Calculated properties

r2SCAN on HSE06 geometries predicts that a Ge_{i} center in zinc-blende GeSi (an ordered alloy, charge +1, spin 1/2, about Cs symmetry, nucleus: Ge with 4 Si at 2.40 to 2.43 Å, 3.18 Å from the atom with the most spin, mean of 2 alike) (remark: this charge is never the stable one; the isotropic part lacks core polarization) has a ⁷³Ge isotropic HF parameter a of -14.0 MHz and a ⁷³Ge anisotropic hf coupling A_aniso (A∥ = A_iso + 2A_aniso) of -0.58 MHz.